Computed values

Within the bands' velocities (r2SCAN, with PBEsol's spin-orbit correction), W5Si9P (space group I4mm) (spin-orbit: if heavy) is found to have a plasma energy in r2SCAN, with any correction for spin-orbit coupling of 2.76 eV.
LiAu7 (space group Fm-3m) (spin-orbit: if heavy) was studied in the bands' velocities (r2SCAN, with PBEsol's spin-orbit correction), where its plasma energy in r2SCAN, with any correction for spin-orbit coupling equals 7.05 eV.
Hf3BeB5 (space group P-62m) (spin-orbit: if heavy) was studied in the bands' velocities (r2SCAN, with PBEsol's spin-orbit correction), where its plasma energy in r2SCAN, with any correction for spin-orbit coupling equals 5.06 eV.
Within the bands' velocities (r2SCAN, with PBEsol's spin-orbit correction), K7Sr2Te3 (space group P-3m1) (spin-orbit: if heavy) is found to have a plasma energy in r2SCAN, with any correction for spin-orbit coupling of 2.53 eV.